Simulation summary

crystal, system, method, remark, result
Si3H8 adsorbed on Si-terminated C54-TiSi2(111) precovered with 1.7 C6H6 per nm², 1.82 nm² cell, r2SCAN+rVV10//rev-vdW-DF2, the same calculation in rev-vdW-DF2 missed its lab check on clean surfaces; a pose with a barely broken bond is lower; an adsorbed state may be short-lived; it may split as it lands, "surface binding energy of the adsorbate, Eb (negative if bound) -0.55 eV"
N2 on the Al/Co-terminated (110) surface of CoAl at an initial Al(CH3) coverage of 5.5 nm⁻², A = 0.91 nm², optB88-vdW//rev-vdW-DF2, the same calculation in rev-vdW-DF2 missed its lab check on clean surfaces, "surface binding energy of the adsorbate, Eb (negative if bound) -0.93 eV; adsorption energy relative to that on the clean surface (positive = destabilized) -0.02 eV"
MoOCl4 adsorbed on the Mo(110) surface precovered with 14.3 × 10^14 Al atoms/cm², A = 1.12 nm², RPBE//rev-vdW-DF2, the same calculation in rev-vdW-DF2 missed its lab check on clean surfaces; it may split as it lands, "surface binding energy of the adsorbate, Eb (negative if bound) -2.54 eV"
"pyridine adsorbed on AlN(10-10), with one OH on each top Al and one H on each top N", "coverage 1.08 per nm², intact", RPBE-D3//r2SCAN+rVV10, "not checked against measurements; the surface is metastable, as it has a lower form", "adsorption energy, negative when adsorption is favourable -0.56 eV"
CH3 adsorbed on Ru(10-15) already carrying 5.9 C2H5 adsorbates per square nanometre, A = 1.35 nm², r2SCAN+rVV10//rev-vdW-DF2, "the same calculation in rev-vdW-DF2 missed its lab check on clean surfaces; the layer rearranges into a higher form than its reference, and a lower one may exist; the layer has a lower arrangement that the search missed; the search may have missed a lower arrangement of the layer", "surface binding energy of the adsorbate, Eb (negative if bound) -1.71 eV; adsorption energy relative to that on the clean surface (positive = destabilized) 0.89 eV"
CH3 adsorbed on Al/Sc-terminated Al3Sc(111) precovered with 4.3 N(CH3)2 per nm², 1.16 nm² cell, optB88-vdW//rev-vdW-DF2, the same calculation in rev-vdW-DF2 missed its lab check on clean surfaces, "surface binding energy of the adsorbate, Eb (negative if bound) -1.84 eV; adsorption energy relative to that on the clean surface (positive = destabilized) 0.30 eV"
N2 adsorbed on Cl-terminated Ge(100)-(2×1) with one Cl per dimer atom, "adsorbed as the whole molecule, 0.78 per square nanometre", r2SCAN+rVV10, not checked against measurements, "adsorption energy, negative when adsorption is favourable -0.09 eV"
"adsorbed GeH4 on the hydroxylated (001) surface of monoclinic HfO2, with 7.6 bridging OH groups per nm²", "adsorbed as the whole molecule, 0.95 per square nanometre", r2SCAN+rVV10, not checked against measurements, "adsorption energy, negative when adsorption is favourable -0.34 eV"
SiH2(NHtBu)2 adsorbed on bare wurtzite ZnO(10-10), "adsorbed as the whole molecule, 0.54 per square nanometre", ωB97M-V//r2SCAN+rVV10, "not checked against measurements; at best metastable, as a reacted form is lower in r2SCAN+rVV10", "adsorption energy, negative when adsorption is favourable -3.08 eV"
WBr5 adsorbed on Si-terminated tetragonal WSi2(112) precovered with 7.2 H per nm², 1.24 nm² cell, r2SCAN+rVV10//rev-vdW-DF2, "the same calculation in rev-vdW-DF2 missed its lab check on clean surfaces; the layer rearranges into a higher form than its reference, and a lower one may exist", "surface binding energy of the adsorbate, Eb (negative if bound) -1.86 eV; adsorption energy relative to that on the clean surface (positive = destabilized) 1.90 eV"
"acetylacetone (enol) adsorbed on Si(111), with one F on each top Si atom", "adsorbed as the whole molecule, 0.87 per square nanometre", RPBE-D3//r2SCAN+rVV10, not checked against measurements; an idealized termination, "adsorption energy, negative when adsorption is favourable -0.21 eV"
SiMe2(NMe2)2 adsorbed on bare In0.5Ga0.5As(110), "adsorbed as the whole molecule, 0.69 per square nanometre", rev-vdW-DF2//r2SCAN+rVV10, the same calculation in r2SCAN+rVV10 missed its lab check; the alloy is an ordered stand-in, "adsorption energy, negative when adsorption is favourable -0.94 eV"
"InMe3 adsorbed on fluorinated hexagonal La2O3(0001), with 15.0 F per nm²", "adsorbed as the whole molecule, 0.83 per square nanometre", ωB97M-V//r2SCAN+rVV10, "not checked against measurements; one of several forms of this termination; the surface is metastable, as it has a lower form", "adsorption energy, negative when adsorption is favourable -1.10 eV"
EtOH adsorbed on α-cristobalite SiO2(101) with 4.9 OCH3 per nm², "adsorbed as the whole molecule, 0.61 per square nanometre", ωB97M-V//r2SCAN+rVV10, "not checked against measurements; distant slab atoms move, so it may depend on the cell's size", "adsorption energy, negative when adsorption is favourable -0.54 eV"
acetylacetonate complex Al(acac)Cl2 adsorbed on the Al-terminated (10-11) surface of Ni2Al3, acac: acetylacetonate, rev-vdW-DF2, this method missed its lab check, "surface binding energy of the adsorbate, Eb (negative if bound) -2.85 eV; reaction energy of formation from solid aluminum and the gases CH4, H2O, HCl and H2 -1.75 eV"
atomic N adsorbed on bare Au(111), coverage 0.86 per nm², r2SCAN+rVV10, this method missed its lab check; the real surface's reconstruction is left out, "adsorption energy, negative when adsorption is favourable -2.36 eV; adsorption energy using one-half the total energy of free N2 as the zero 2.44 eV"